DFT results

InLiKF₅ (space group C2/c); r²SCAN; cell volume per atom: 15.5 Å³/atom
GaIr₅Nb₄ (space group Pmmm); r²SCAN; cell volume per atom: 15.6 Å³/atom
CuYOTe (space group P4/nmm); r²SCAN; cell volume per atom: 18.6 Å³/atom
Al₂PtEuGe (space group I4mm); r²SCAN; cell volume per atom: 19.5 Å³/atom